Compound; Case; Functional; Remark; Carbon partial atomic charge (IAO scheme, ground state) [e]
SiO2 on 3C-SiC(001); "C atom (bonded to 4 Si at 1.88 to 1.89 Å; 6.1 Å into the 3C-SiC from the interface) in a stack"; HSE06; one small model of the interface; -1.05